Computed values

| compound | space group | system | theory | remark | result |
|---|---|---|---|---|---|
| amorphous In-Zn oxide (In:Zn = 1:5) | - | O atom (neighbours Zn at 2.07 Å (which has 4 O), In at 2.11 Å (4 O), In at 2.12 Å (4 O), Zn at 2.23 Å (4 O); 2.32 Å from the defect) at an O vacancy (charge +2; the missing O was bonded to 3 In and 1 Zn; nearest metals In at 2.3 Å, In at 2.4 Å, In at 2.7 Å, Zn at 2.8 Å and Zn at 3.2 Å) | r²SCAN ΔSCF | not checked against measurements; a learned potential made the glass; without the cell's charged background, about 0.2 eV higher per unit of positive charge | core-level O 1s binding-energy shift (relative to its element's mean in the defect-free film) 0.60 eV |
| OH/H-terminated Si(100)-(2×1) (one of each per dimer, all OH on the same side of the dimer row) | - | O atom (in C4H12O4Ti; bonded to C and Ti; accepting an H bond from O) of reacted Ti(OMe)4 (turned into C4H13O5Ti (with OH from the slab, on Si)), adsorbate coverage of 0.85 per nm² | r²SCAN ΔSCF on r²SCAN+rVV10 geometries | not checked against measurements; the surface is metastable, as it has a lower form; other products may be lower | core-level O 1s binding-energy shift (relative to O bonded to C and Ti in gaseous Ti(OMe)4) -1.23 eV; initial-state part of the O 1s shift (relative to O bonded to C and Ti in gaseous Ti(OMe)4) 0.13 eV; final-state (screening) part of the O 1s shift (relative to O bonded to C and Ti in gaseous Ti(OMe)4) -1.36 eV |
| hexagonal La2O3 | P-3m1 | vanadium at the lanthanum position, charge +2, atom: O with 1 V at 1.74 Å and 3 La at 2.48 Å, 1.7 Å from the defect | r²SCAN ΔSCF | such values missed their lab check | core-level O 1s binding-energy shift (relative to the same site in the perfect crystal) 2.17 eV; core-level O 1s binding-energy shift (relative to the mean over O's sites in the perfect crystal) 2.30 eV; initial-state part of the O 1s shift (relative to the same site in the perfect crystal) 2.17 eV; final-state (screening) part of the O 1s shift (relative to the same site in the perfect crystal) 0.00 eV |
| a-GaZnO (Ga:Zn = 5:1) | - | O atom (neighbours Ga at 1.79 Å (which has 4 O), Ga at 1.91 Å (5 O), Ga at 2.01 Å (4 O); 2.52 Å from the defect) at interstitial H (charge -1; as H on metal; nearest metals Ga at 1.6 Å, Ga at 2.3 Å, Ga at 2.6 Å, Ga at 3.0 Å and Ga at 3.2 Å) | LAK ΔSCF on r²SCAN geometries | not checked against measurements; a learned potential made the glass; usually not the lowest form at this charge; without the cell's charged background, about 0.2 eV higher per unit of positive charge | core-level O 1s binding-energy shift (relative to its element's mean in the defect-free film) -0.44 eV |
| amorphous In-Ga-Zn oxide (In:Ga:Zn = 3:1:2) | - | O atom (neighbours Zn at 1.97 Å (which has 4 O), In at 2.10 Å (6 O), In at 2.19 Å (4 O), In at 2.42 Å (7 O); 3.58 Å from the defect) at an O vacancy (charge 0; the missing O was bonded to 3 In and 1 Ga; nearest metals In at 1.9 Å, In at 2.1 Å, In at 2.3 Å, Ga at 2.9 Å and Zn at 3.3 Å) | HSE06 ΔSCF on r²SCAN geometries | not checked against measurements; a learned potential made the glass | core-level O 1s binding-energy shift (relative to its element's mean in the defect-free film) -0.55 eV |
| amorphous InGaZnO4 with a low mass density of 5.53 g cm⁻³ | - | O atom (of a hydroxyl; neighbours Ga at 1.88 Å (which has 4 O), Zn at 2.00 Å (3 O); H at 0.983 Å; 0.98 Å from the defect) at two interstitial H from a split H2 (charge 0; as one H on metal and a hydroxyl; the metals nearest to either H are Zn at 1.7 Å, Zn at 1.7 Å, Zn at 2.3 Å, Ga at 2.4 Å and Ga at 2.6 Å) | r²SCAN ΔSCF | a learned potential made the glass | core-level O 1s binding-energy shift (relative to its element's mean in the defect-free film) 1.12 eV |
| SiO2 (amorphous, 4.1 surface OH per nm²) | - | O atom (bonded to H, and to Si of the surface; donating an H bond to O) of intact adsorbed OH, adsorbate coverage of 0.69 per nm² | PBEsol ΔSCF on r²SCAN+rVV10 geometries | not checked against measurements; one small patch, and a learned potential made the glass; the surface is metastable, as it has a lower form; a bond of the surface opens | core-level O 1s binding-energy shift (relative to O bonded to 2 H in gaseous H2O) -2.15 eV |
| clean (100) surface of copper | - | O atom (bonded to H and C, and to 2 Cu of the surface) of intact adsorbed iPrOH, adsorbate coverage of 0.99 per nm² | RPBE ΔSCF on r²SCAN+rVV10 geometries | not checked against measurements | core-level O 1s binding-energy shift (relative to O bonded to H and C in gaseous iPrOH, after adding the adsorbate-free surface's work function) -0.75 eV |
| β-Si3N4(0001) with 6.0 NH2 and 6.0 NH per nm² | - | O atom (in C5H4F3O2, which has no bond to the surface; bonded to C; accepting 2 H bonds from N; one of 2 alike) of reacted trifluoroacetylacetone (enol) (split into C5H4F3O2 (with no bond to the surface) and H (on N)), coverage 0.67 per nm² | r²SCAN ΔSCF on r²SCAN+rVV10 geometries | not checked against measurements; other products may be lower | core-level O 1s binding-energy shift (relative to O bonded to C in gaseous Htfac) -3.04 eV; initial-state part of the O 1s shift (relative to O bonded to C in gaseous Htfac) -1.97 eV; final-state (screening) part of the O 1s shift (relative to O bonded to C in gaseous Htfac) -1.07 eV |
| amorphous Al2O3 on amorphous InGaZn4O7 | - | O atom (bonded to 3 Al at 1.73 to 1.86 Å; 2.7 Å from the defect's centre; 4.4 Å into the amorphous Al2O3 from the interface) at an O vacancy with added H (charge +3; 2.6 Å into the amorphous Al2O3 from the interface) in a stack | HSE06 ΔSCF | atoms' shifts narrowly missed their lab check; one small model of the interface; includes a wider rearrangement of the stack; atoms move off their sites; the passivant doesn't stay bonded at the defect | core-level O 1s binding-energy shift (relative to the same atom without the defect) 1.55 eV |
| GaN with SiO2 films on its polar faces | - | O atom (bonded to 1 Si at 1.59 Å and 1 Ga at 1.78 Å with an angle of 123°; 2.8 Å from the defect's centre; 1.5 Å into the amorphous SiO2 from the interface at the N face (000-1) of GaN) at an N dangling bond (backed by three Ga) with S in place of the N (charge 0; 0.4 Å into the GaN from the interface at the N face (000-1) of GaN) in a stack | PBEsol ΔSCF on HSE06 geometries | atoms' shifts narrowly missed their lab check; one small model of the interface | core-level O 1s binding-energy shift (relative to the mean line inside the amorphous SiO2 without the defect) -1.38 eV; initial-state part of the O 1s shift (relative to the mean line inside the amorphous SiO2 without the defect) -0.48 eV; final-state (screening) part of the O 1s shift (relative to the mean line inside the amorphous SiO2 without the defect) -0.90 eV |
| non-crystalline In–Ga–Zn oxide with [In]:[Ga]:[Zn] = 1:1:4 | - | O atom (neighbours Ga at 1.87 Å (which has 4 O), Zn at 2.00 Å (4 O), Zn at 2.07 Å (4 O), Zn at 2.15 Å (4 O); 3.15 Å from the defect) at an O vacancy (charge +2; the missing O was bonded to 1 In, 1 Ga and 2 Zn; nearest metals Zn at 2.6 Å, In at 2.6 Å, Ga at 2.7 Å, Zn at 2.8 Å and Ga at 3.2 Å) | r²SCAN ΔSCF | not checked against measurements; a learned potential made the glass; without the cell's charged background, about 0.2 eV higher per unit of positive charge | core-level O 1s binding-energy shift (relative to its element's mean in the defect-free film) 0.69 eV |
| HfO2/SiO2 on Si0.75Ge0.25(001) strained to Si | - | added O atom (bonded to 1 H at 0.96 Å and 1 Si at 1.67 Å with an angle of 114°; 0.1 Å into the amorphous SiO2 from the Si0.75Ge0.25/SiO2 interface at the channel's upper face) at an O vacancy with added H and OH (charge 0; 0.2 Å into the amorphous SiO2 from the Si0.75Ge0.25/SiO2 interface at the channel's upper face) in a stack | PBEsol ΔSCF on HSE06 geometries | atoms' shifts narrowly missed their lab check; one small model of the interface; the alloy is an ordered stand-in | core-level O 1s binding-energy shift (relative to the mean line inside the amorphous SiO2 on the channel's upper face without the defect) -0.08 eV; initial-state part of the O 1s shift (relative to the mean line inside the amorphous SiO2 on the channel's upper face without the defect) 0.47 eV; final-state (screening) part of the O 1s shift (relative to the mean line inside the amorphous SiO2 on the channel's upper face without the defect) -0.55 eV |
| Si(001)–HfSiO4 interface | - | O atom (bonded to 1 Si at 1.75 Å and 2 Hf at 2.09 to 2.17 Å; 1.9 Å from the defect's centre; 1.2 Å into the amorphous HfSiO4 from the interface) at an O vacancy (charge +2; 2.8 Å into the amorphous HfSiO4 from the interface) in a stack | HSE06 ΔSCF | atoms' shifts narrowly missed their lab check; one small model of the interface | core-level O 1s binding-energy shift (relative to the mean line inside the amorphous HfSiO4 without the defect) 1.35 eV |
| m-HfO2 | - | defect pair of titanium at the hafnium position and lutetium at the hafnium position (Ti_{Hf}–Lu_{Hf}), charge -1, atom: O with 1 Ti at 1.83 Å, 1 Hf at 2.15 Å and 1 Lu at 2.21 Å, 1.8 Å from the defect | HSE06 ΔSCF on r²SCAN geometries | such values missed their lab check | core-level O 1s binding-energy shift (relative to the same site in the perfect crystal) -0.18 eV; core-level O 1s binding-energy shift (relative to the mean over O's sites in the perfect crystal) -0.44 eV |
| monoclinic HfO2(001) on amorphous SiO2 | - | O atom (bonded to 1 Si at 1.58 Å and 1 Hf at 2.01 Å with an angle of 117°; 3.4 Å from the defect's centre; 0.3 Å into the amorphous SiO2 from the interface) at an O vacancy with 2 Al in place of 2 Hf beside it (charge +2; 1.2 Å into the monoclinic HfO2 from the interface) in a stack | HSE06 ΔSCF | atoms' shifts narrowly missed their lab check; one small model of the interface; atoms move off their sites | core-level O 1s binding-energy shift (relative to the same atom without the defect) -0.06 eV |
| Si(001)–SiO2 interface | - | added O atom (bonded to 2 Si at 1.64 to 1.65 Å with an angle of 136°; 0.7 Å into the Si from the interface) at a Si dangling bond (backed by three Si, a model of the Pb1 centre) with added O (charge 0; spin moment 1 μB; 0.6 Å into the Si from the interface) in a stack | r²SCAN ΔSCF on HSE06 geometries | atoms' shifts narrowly missed their lab check; one small model of the interface; the mean of any spin-split line; the defect has rebonded away from its first site; includes this model's interface dipole | core-level O 1s binding-energy shift (relative to the mean line inside the amorphous SiO2 without the defect) -1.62 eV |
| a-InGaO (In:Ga = 3:1) | - | hydroxyl's O at interstitial H (charge -1; with two electrons trapped on metals) | HSE06 ΔSCF on r²SCAN geometries | a learned potential made the glass; without the cell's charged background, about 0.2 eV higher per unit of positive charge; most sites may ionize in a larger cell; some sites aren't minima in HSE06; some sites include a lasting rearrangement of the glass; most sites are probably less stable than at charge +1 | core-level O 1s binding-energy shift (relative to its element's mean in the defect-free film, mean over 32 sites) 0.97 eV; core-level O 1s binding-energy shift (relative to its element's mean in the defect-free film, lowest of 32 sites) 0.27 eV; core-level O 1s binding-energy shift (relative to its element's mean in the defect-free film, highest of 32 sites) 1.98 eV; core-level O 1s binding-energy shift (relative to its element's mean in the defect-free film, mean over the 13 sites where it's bonded to 2 In) 0.88 eV; core-level O 1s binding-energy shift (relative to its element's mean in the defect-free film, mean over the 5 sites where it's bonded to 2 In and 1 Ga) 1.25 eV; core-level O 1s binding-energy shift (relative to its element's mean in the defect-free film, mean over the 9 sites where it's bonded to 3 In) 0.96 eV |
| a-GaZnO (Ga:Zn = 1:2) | - | O atom (neighbours Ga at 1.85 Å (which has 4 O), Ga at 1.92 Å (4 O), Ga at 2.00 Å (4 O); 2.51 Å from the defect) at interstitial H (charge -1; as H on metal; nearest metals Zn at 1.7 Å, Ga at 1.8 Å, Ga at 2.7 Å, Zn at 2.8 Å and Zn at 3.0 Å) | LAK ΔSCF on r²SCAN geometries | not checked against measurements; a learned potential made the glass; usually not the lowest form at this charge; includes a lasting rearrangement of the glass; without the cell's charged background, about 0.2 eV higher per unit of positive charge | core-level O 1s binding-energy shift (relative to its element's mean in the defect-free film) 0.60 eV |
| clean (111) surface of platinum | - | O atom (in O2; bonded to O, and to Pt of the surface) of reacted O3 (split into O2 (on Pt) and O (on Pt)), adsorbate coverage of 0.94 per nm² | PBEsol ΔSCF on r²SCAN+rVV10 geometries | not checked against measurements; other products may be lower | core-level O 1s binding-energy shift (relative to O bonded to O in gaseous O3, after adding the adsorbate-free surface's work function) -5.10 eV |
| a-GaZnO (Ga:Zn = 1:1) | - | O atom (neighbours Ga at 1.88 Å (which has 4 O), Ga at 1.89 Å (4 O), Zn at 1.92 Å (4 O)), pristine, quenched model 6 | r²SCAN ΔSCF | not checked against measurements; a learned potential made the glass | core-level O 1s binding-energy shift (relative to its element's mean in the defect-free film) 0.20 eV |
| Al2O3 on (0001)-oriented GaN | - | O atom (bonded to 4 Ga at 1.97 to 2.19 Å; 0.1 Å from the defect's centre; 1.5 Å into the GaN from the interface at the Ga face (0001) of GaN) at an N vacancy (charge +1; 1.5 Å into the GaN from the interface at the Ga face (0001) of GaN) in a stack | PBEsol ΔSCF on HSE06 geometries | atoms' shifts narrowly missed their lab check; one small model of the interface; the glass has partly ordered; includes a wider rearrangement of the stack; atoms move off their sites; includes this model's interface dipole | core-level O 1s binding-energy shift (relative to the mean line inside the amorphous Al2O3 without the defect) 0.23 eV; initial-state part of the O 1s shift (relative to the mean line inside the amorphous Al2O3 without the defect) 1.71 eV; final-state (screening) part of the O 1s shift (relative to the mean line inside the amorphous Al2O3 without the defect) -1.48 eV |
| wurtzite BeO | - | defect pair of a beryllium-site vacancy and fluorine at the oxygen position (V_{Be}–F_{O}), charge -1, atom: O with 3 Be at 1.54 to 1.55 Å, 1.8 Å from the defect | HSE06 ΔSCF on r²SCAN geometries | such values missed their lab check | core-level O 1s binding-energy shift (relative to the perfect crystal) -2.23 eV |
| amorphous Al2O3 on amorphous In3GaZn2O8 | - | O atom (bonded to 3 Al at 1.76 to 1.90 Å; 3.4 Å from the defect's centre; 3.4 Å into the amorphous Al2O3 from the interface) at an O vacancy (charge 0; 2.1 Å into the amorphous Al2O3 from the interface) in a stack | PBEsol ΔSCF on HSE06 geometries | atoms' shifts narrowly missed their lab check; one small model of the interface | core-level O 1s binding-energy shift (relative to the mean line inside the amorphous Al2O3 without the defect) -0.57 eV; initial-state part of the O 1s shift (relative to the mean line inside the amorphous Al2O3 without the defect) -0.38 eV; final-state (screening) part of the O 1s shift (relative to the mean line inside the amorphous Al2O3 without the defect) -0.19 eV |